Calculated properties

1. V_O + 2 H near the a-La$_{2}$O$_{3}$/a-HfO$_{2}$ interface, within non-crystalline HfO$_{2}$, 0.5 Å from interface no. 1: HSE06 (remark: one site in one model; a lower structure may be missing; includes a wider rearrangement of the stack; not checked against measurements) binding energy (positive if bound) relative to 2 separate atoms of interstitial H 3.5 Å into the amorphous HfO$_{2}$, Fermi level at mid-gap of amorphous La$_{2}$O$_{3}$ 1.25 eV